First-principles data

With LAK on r2SCAN geometries, we obtain for an O atom (bonded to 2 In and 2 Ga; 1.59 Å from the defect) at an O vacancy (charge +2; the missing O was bonded to 2 In and 1 Ga; nearest metals Ga at 1.7 Å, In at 2.1 Å, In at 2.3 Å, In at 3.2 Å and Ga at 3.3 Å) in amorphous oxide with a metal composition of In:Ga:Zn = 3:1:1 (remark: such values missed their lab check; a learned potential made the glass) a quadrupole coupling C_Q of ¹⁷O of -2.62 MHz.
Calculations on an O atom (bonded to 2 Ga and 1 Zn; 2.46 Å from the defect) at interstitial H (charge -1; as H on metal; nearest metals Zn at 1.6 Å, Ga at 1.7 Å, Zn at 3.0 Å, Ga at 3.2 Å and In at 3.3 Å) in melt-quenched amorphous InGaZnO4 (quench rate 3 K/ps) with LAK on r2SCAN geometries (remark: such values missed their lab check; a learned potential made the glass; usually not the lowest form at this charge) yield a quadrupole coupling C_Q of ¹⁷O of -4.15 MHz.
Calculations on an O atom (bonded to 1 In, 1 Ga and 2 Zn; to 1 Ga and 2 Zn without the defect; 3.84 Å from the defect) at an O vacancy (charge +2; the missing O was bonded to 1 Ga and 3 Zn; nearest metals Zn at 1.7 Å, Ga at 2.3 Å, Ga at 2.6 Å, Zn at 2.8 Å and Zn at 2.8 Å) in amorphous oxide with a metal composition of In:Ga:Zn = 1:3:6 with HSE06 on r2SCAN geometries (remark: such values missed their lab check; a learned potential made the glass; includes a lasting rearrangement of the glass) yield a quadrupole coupling C_Q of ¹⁷O of 2.11 MHz.
With LAK on r2SCAN geometries, we obtain for an O atom (bonded to 1 In and 2 Ga; 3.88 Å from the defect) at an O vacancy (charge +2; the missing O was bonded to 3 Ga; nearest metals Ga at 1.6 Å, Ga at 2.3 Å, Ga at 3.0 Å, Ga at 3.2 Å and Ga at 3.3 Å) in amorphous oxide with a metal composition of In:Ga:Zn = 1:4:1 (remark: such values missed their lab check; a learned potential made the glass; includes a lasting rearrangement of the glass) a quadrupole coupling C_Q of ¹⁷O of 5.48 MHz.
Calculations on an O atom (bonded to 4 In at 2.12 to 2.31 Å) in non-crystalline In-Zn oxide of metal composition In:Zn = 5:1 (defect-free, quenched sample 7) with r2SCAN with semicore states (remark: such values missed their lab check; a learned potential made the glass) yield a quadrupole coupling C_Q of ¹⁷O of 2.84 MHz.
With LAK on r2SCAN geometries, we obtain for an O atom (bonded to 1 Ga and 3 Zn; 3.01 Å from the defect) at interstitial H (charge -1; as a hydroxyl; nearest metals In at 2.5 Å, Zn at 2.6 Å, In at 2.7 Å, In at 2.7 Å and Zn at 2.8 Å) in amorphous oxide with a metal composition of In:Ga:Zn = 1:2:1 (remark: such values missed their lab check; a learned potential made the glass; it may ionize in a larger cell; metals trap two of the electrons, and in HSE06 such forms are almost never as stable as charge +1; includes a lasting rearrangement of the glass) a quadrupole coupling C_Q of ¹⁷O of 1.99 MHz.
With HSE06 on r2SCAN geometries, we obtain for an O atom (bonded to 2 In, 1 Ga and 1 Zn; 3.78 Å from the defect) at an O vacancy (charge 0; the missing O was bonded to 3 In; nearest metals In at 1.5 Å, In at 2.3 Å, In at 2.8 Å, In at 3.8 Å and In at 3.9 Å) in amorphous oxide with a metal composition of In:Ga:Zn = 4:1:1 (remark: such values missed their lab check; a learned potential made the glass; includes a lasting rearrangement of the glass) a quadrupole coupling C_Q of ¹⁷O of -3.14 MHz.
Calculations on an O atom (bonded to 3 In and 1 Ga; 3.61 Å from the defect) at interstitial H (charge -1; as H on metal; nearest metals In at 1.7 Å, Ga at 2.6 Å, In at 2.8 Å, In at 3.0 Å and In at 3.4 Å) in non-crystalline In-Ga oxide of metal composition In:Ga = 2:1 with DFT-r2SCAN (remark: such values missed their lab check; a learned potential made the glass; usually not the lowest form at this charge; includes a lasting rearrangement of the glass) yield a quadrupole coupling C_Q of ¹⁷O of 3.85 MHz and a field-gradient asymmetry η of 0.24.
Calculations on an O atom (bonded to 3 Ga; 2.42 Å from the defect) at an O vacancy (charge +2; the missing O was bonded to 3 Ga; nearest metals Ga at 1.6 Å, Ga at 2.1 Å, Ga at 2.2 Å, Ga at 3.1 Å and Ga at 3.3 Å) in a-Ga2O3 with DFT-r2SCAN (remark: such values missed their lab check; a learned potential made the glass; includes a lasting rearrangement of the glass) yield a quadrupole coupling C_Q of ¹⁷O of 5.57 MHz and a field-gradient asymmetry η of 0.73.
With r2SCAN with semicore states, we obtain for an O atom (bonded to 2 In and 3 Zn at 1.91 to 2.43 Å) in non-crystalline In-Zn oxide of metal composition In:Zn = 1:1 (defect-free, quenched sample 5) (remark: such values missed their lab check; a learned potential made the glass; the sign means little, as η is near 1) a quadrupole coupling C_Q of ¹⁷O of 1.61 MHz.
With LAK on r2SCAN geometries, we obtain for an O atom (bonded to 2 Ga and 1 Zn; 2.94 Å from the defect) at an O vacancy holding one H (charge -1; as H on metal; the missing O was bonded to 3 Ga; nearest metals Ga at 1.8 Å, Ga at 1.8 Å, Ga at 1.9 Å, Zn at 3.6 Å and Ga at 3.6 Å) in non-crystalline Ga-Zn oxide of metal composition Ga:Zn = 5:1 (remark: such values missed their lab check; a learned potential made the glass; metals trap two of the electrons) a quadrupole coupling C_Q of ¹⁷O of 5.20 MHz.
With HSE06 on r2SCAN geometries, we obtain for an O atom (bonded to 1 In and 2 Ga; 3.69 Å from the defect) at an O vacancy holding one H (charge -1; as H on metal; the missing O was bonded to 1 In and 3 Ga; nearest metals Ga at 1.4 Å, Ga at 2.0 Å, Ga at 2.3 Å, In at 3.1 Å and Ga at 3.3 Å) in non-crystalline In-Ga oxide of metal composition In:Ga = 1:2 (remark: such values missed their lab check; a learned potential made the glass; metals trap two of the electrons, and in HSE06 such forms are almost never as stable as charge +1) a quadrupole coupling C_Q of ¹⁷O of 5.26 MHz.
Calculations on an O atom (bonded to 3 Ga; 2.87 Å from the defect) at an O vacancy holding one H (charge +1; as H on metal; the missing O was bonded to 2 Ga and 2 Zn; nearest metals Zn at 1.9 Å, Ga at 1.9 Å, Zn at 2.4 Å, Ga at 2.4 Å and Zn at 3.4 Å) in amorphous Ga-Zn oxide (Ga:Zn = 2:1) with DFT-r2SCAN (remark: such values missed their lab check; a learned potential made the glass) yield a quadrupole coupling C_Q of ¹⁷O of 5.97 MHz and a field-gradient asymmetry η of 0.36.
With DFT-r2SCAN, we obtain for an O atom (bonded to 1 In and 4 Zn; to 1 In and 3 Zn without the defect; 3.74 Å from the defect) at an O vacancy holding one H (charge -1; as H on metal; the missing O was bonded to 1 In and 3 Zn; nearest metals Zn at 1.9 Å, Zn at 2.1 Å, Zn at 2.1 Å, In at 2.2 Å and Zn at 3.1 Å) in amorphous In-Zn oxide (In:Zn = 1:3) (remark: such values missed their lab check; a learned potential made the glass; it may ionize in a larger cell; metals trap two of the electrons, and in HSE06 such forms are almost never as stable as charge +1; the sign means little, as η is near 1) a quadrupole coupling C_Q of ¹⁷O of -1.44 MHz and a field-gradient asymmetry η of 0.94.
With HSE06 on r2SCAN geometries, we obtain for an O atom (bonded to 4 In; 3.62 Å from the defect) at interstitial H (charge -1; as H on metal; nearest metals In at 1.9 Å, In at 2.1 Å, In at 2.9 Å, In at 3.3 Å and In at 3.4 Å) in a-In2O3 (remark: such values missed their lab check; a learned potential made the glass; usually not the lowest form at this charge) a quadrupole coupling C_Q of ¹⁷O of 3.10 MHz.
With LAK on r2SCAN geometries, we obtain for an O atom (bonded to 1 Ga and 3 Zn; 3.71 Å from the defect) at an O vacancy holding two H (charge 0; as two H on metals; the missing O was bonded to 2 Ga and 1 Zn; nearest metals Ga at 1.7 Å, Ga at 2.0 Å, Zn at 2.4 Å, Zn at 3.0 Å and Zn at 3.3 Å) in non-crystalline Ga-Zn oxide of metal composition Ga:Zn = 1:1 (remark: such values missed their lab check; a learned potential made the glass) a quadrupole coupling C_Q of ¹⁷O of -2.94 MHz.
Calculations on an O atom (bonded to 1 In and 2 Ga; 3.24 Å from the defect) at an O vacancy (charge +2; the missing O was bonded to 1 In and 2 Ga; nearest metals In at 2.0 Å, Ga at 2.3 Å, Ga at 2.5 Å, Ga at 3.5 Å and Ga at 3.7 Å) in amorphous oxide with a metal composition of In:Ga:Zn = 2:3:1 with LAK on r2SCAN geometries (remark: such values missed their lab check; a learned potential made the glass; includes a lasting rearrangement of the glass) yield a quadrupole coupling C_Q of ¹⁷O of 5.24 MHz.
Calculations on an O atom (bonded to 1 Ga and 2 Zn; 2.81 Å from the defect) at an O vacancy holding one H (charge +1; as H on metal; the missing O was bonded to 4 Zn; nearest metals Zn at 1.8 Å, Zn at 1.9 Å, Zn at 2.6 Å, Zn at 2.7 Å and Zn at 3.1 Å) in non-crystalline Ga-Zn oxide of metal composition Ga:Zn = 1:5 with HSE06 on r2SCAN geometries (remark: such values missed their lab check; a learned potential made the glass) yield a quadrupole coupling C_Q of ¹⁷O of 3.74 MHz.
Calculations on an O atom (neighbours Ga at 1.92 Å (which has 4 O), Zn at 2.04 Å (4 O), Zn at 2.16 Å (5 O), In at 2.25 Å (5 O); 2.76 Å from the defect) at an O vacancy holding one H (charge +1; as H on metal; the missing O was bonded to 2 In and 2 Zn; nearest metals Zn at 1.8 Å, In at 2.2 Å, In at 2.2 Å, Zn at 2.9 Å and Zn at 3.5 Å) in amorphous oxide with a metal composition of In:Ga:Zn = 5:1:3 with HSE06 on r2SCAN geometries (remark: such values missed their lab check; a learned potential made the glass) yield a quadrupole coupling C_Q of ¹⁷O of 2.74 MHz and a field-gradient asymmetry η of 0.44.
With DFT-r2SCAN, we obtain for an O atom (bonded to 4 Zn; 3.21 Å from the defect) at an O vacancy holding one H (charge +1; as H on metal; the missing O was bonded to 2 In and 2 Zn; nearest metals Zn at 1.7 Å, In at 2.0 Å, In at 2.6 Å, Zn at 2.8 Å and Zn at 3.0 Å) in amorphous oxide with a metal composition of In:Ga:Zn = 5:1:6 (remark: such values missed their lab check; a learned potential made the glass) a quadrupole coupling C_Q of ¹⁷O of 2.63 MHz and a field-gradient asymmetry η of 0.60.
Calculations on an O atom (bonded to 1 In and 3 Zn; 3.60 Å from the defect) at interstitial H (charge -1; as a hydroxyl; nearest metals Zn at 2.2 Å, Zn at 2.4 Å, Zn at 2.5 Å, In at 2.7 Å and In at 2.7 Å) in non-crystalline In-Zn oxide of metal composition In:Zn = 1:2 with DFT-r2SCAN (remark: such values missed their lab check; a learned potential made the glass; metals trap two of the electrons, and in HSE06 such forms are almost never as stable as charge +1; includes a lasting rearrangement of the glass) yield a quadrupole coupling C_Q of ¹⁷O of -1.79 MHz and a field-gradient asymmetry η of 0.71.
Calculations on an O atom (bonded to 1 In and 3 Zn at 1.97 to 2.09 Å) in non-crystalline In-Zn oxide of metal composition In:Zn = 1:5 (defect-free, quenched sample 6) with LAK on r2SCAN geometries (remark: such values missed their lab check; a learned potential made the glass) yield a quadrupole coupling C_Q of ¹⁷O of -2.13 MHz.
With DFT-r2SCAN, we obtain for an O atom (bonded to 2 In and 1 Ga; to 2 In and 2 Ga without the defect; 2.69 Å from the defect) at an O vacancy holding one H (charge -1; as H on metal; the missing O was bonded to 1 In, 1 Ga and 1 Zn; nearest metals Zn at 1.9 Å, Ga at 1.9 Å, In at 2.2 Å, Ga at 3.2 Å and In at 3.7 Å) in amorphous oxide with a metal composition of In:Ga:Zn = 3:2:1 (remark: such values missed their lab check; a learned potential made the glass; metals trap two of the electrons, and in HSE06 such forms are almost never as stable as charge +1) a quadrupole coupling C_Q of ¹⁷O of -3.70 MHz and a field-gradient asymmetry η of 0.65.
With DFT-r2SCAN, we obtain for an O atom (bonded to 2 In and 1 Zn; to 2 In and 2 Zn without the defect; 2.79 Å from the defect) at an O vacancy with one H 4.0 Å away (charge -1; as H on metal; the missing O was bonded to 2 In and 2 Zn; the metals nearest to the vacant site are In at 1.3 Å, In at 1.7 Å, In at 2.8 Å, Zn at 3.8 Å and Ga at 3.8 Å) in amorphous oxide with a metal composition of In:Ga:Zn = 3:1:2 (remark: such values missed their lab check; a learned potential made the glass; metals trap two of the electrons, and in HSE06 such forms are almost never as stable as charge +1) a quadrupole coupling C_Q of ¹⁷O of 5.26 MHz and a field-gradient asymmetry η of 0.52.
Calculations on an O atom (bonded to 4 Zn; 2.86 Å from the defect) at an O vacancy (charge +2; the missing O was bonded to 1 Ga and 2 Zn; nearest metals Zn at 2.0 Å, Ga at 2.0 Å, Zn at 2.2 Å, Ga at 3.2 Å and Zn at 3.2 Å) in non-crystalline Ga-Zn oxide of metal composition Ga:Zn = 1:2 with DFT-r2SCAN (remark: such values missed their lab check; a learned potential made the glass; includes a lasting rearrangement of the glass) yield a quadrupole coupling C_Q of ¹⁷O of 1.12 MHz and a field-gradient asymmetry η of 0.84.
Calculations on an O atom (bonded to 1 In, 1 Ga and 2 Zn; to 1 In and 2 Zn without the defect; 3.12 Å from the defect) at interstitial H (charge +1; as a hydroxyl; nearest metals Zn at 2.5 Å, Zn at 2.6 Å, In at 2.8 Å, In at 2.8 Å and In at 3.2 Å) in amorphous In-Ga-Zn oxide (In:Ga:Zn = 2:1:2) with HSE06 on r2SCAN geometries (remark: such values missed their lab check; a learned potential made the glass; includes a lasting rearrangement of the glass) yield a quadrupole coupling C_Q of ¹⁷O of -2.87 MHz.
Calculations on an O atom (bonded to 1 In, 1 Ga and 1 Zn; 3.72 Å from the defect) at an O vacancy (charge 0; the missing O was bonded to 2 In and 1 Ga; nearest metals Ga at 1.5 Å, In at 1.7 Å, In at 2.2 Å, Ga at 3.3 Å and Ga at 3.5 Å) in amorphous In-Ga-Zn oxide (In:Ga:Zn = 1:1:2) with LAK on r2SCAN geometries (remark: such values missed their lab check; a learned potential made the glass) yield a quadrupole coupling C_Q of ¹⁷O of 3.64 MHz.
With HSE06 on r2SCAN geometries, we obtain for an O atom (bonded to 1 In and 3 Zn; to 1 In and 4 Zn without the defect; 3.17 Å from the defect) at an O vacancy holding one H (charge -1; as H on metal; the missing O was bonded to 2 In and 1 Ga; nearest metals In at 2.0 Å, In at 2.1 Å, Ga at 2.1 Å, Zn at 2.7 Å and Zn at 3.2 Å) in amorphous oxide with a metal composition of In:Ga:Zn = 2:1:1 (remark: such values missed their lab check; a learned potential made the glass; it may ionize in a larger cell; metals trap two of the electrons, and in HSE06 such forms are almost never as stable as charge +1) a quadrupole coupling C_Q of ¹⁷O of 1.72 MHz.
With DFT-r2SCAN, we obtain for an O atom (bonded to 3 Ga; 2.95 Å from the defect) at an O vacancy holding two H (charge 0; as two H on metals; the missing O was bonded to 3 Ga; nearest metals Ga at 1.9 Å, Ga at 2.0 Å, Ga at 2.1 Å, Ga at 3.7 Å and Ga at 3.9 Å) in non-crystalline In-Ga oxide of metal composition In:Ga = 1:5 (remark: such values missed their lab check; a learned potential made the glass) a quadrupole coupling C_Q of ¹⁷O of 6.84 MHz and a field-gradient asymmetry η of 0.15.
Calculations on an O atom (bonded to 3 In and 1 Zn at 2.11 to 2.39 Å) in amorphous In-Zn oxide (In:Zn = 2:1) (defect-free, quenched sample 7) with LAK on r2SCAN geometries (remark: such values missed their lab check; a learned potential made the glass) yield a quadrupole coupling C_Q of ¹⁷O of 2.66 MHz.
Calculations on an O atom (bonded to 1 In and 2 Zn; 3.77 Å from the defect) at an O vacancy holding two H (charge +2; as one H on metal and a hydroxyl; the missing O was bonded to 4 In; nearest metals In at 2.2 Å, In at 2.2 Å, In at 2.5 Å, Zn at 3.0 Å and In at 3.1 Å) in amorphous oxide with a metal composition of In:Ga:Zn = 2:1:3 with DFT-r2SCAN (remark: such values missed their lab check; a learned potential made the glass; includes a lasting rearrangement of the glass) yield a quadrupole coupling C_Q of ¹⁷O of 4.63 MHz and a field-gradient asymmetry η of 0.58.
Calculations on an O atom (bonded to 1 In, 2 Ga and 1 Zn at 1.88 to 2.29 Å) in amorphous oxide with a metal composition of In:Ga:Zn = 1:3:2 (defect-free, quenched sample 6) with r2SCAN with semicore states (remark: such values missed their lab check; a learned potential made the glass) yield a quadrupole coupling C_Q of ¹⁷O of 2.73 MHz.